Computed values

Task: estimate the HSE06 hybrid DFT result for magnesium on the gallium site paired with iron on the gallium site in hexagonal GaN (charge 0, spin 2, about Cs symmetry, nucleus: Ga with 4 N at 1.94 to 1.99 Å, 3.18 Å from the atom with the most spin, mean of 2 alike).
Answer: quadrupole coupling eQVzz/h of ⁶⁹Ga 14.3 MHz, field-gradient asymmetry η 0.10, net spin on the atom (in its Voronoi cell) 0.006 electrons, net s spin on the atom (in its PAW sphere) 0.003 electrons and net p spin on the atom (in its PAW sphere) 0.002 electrons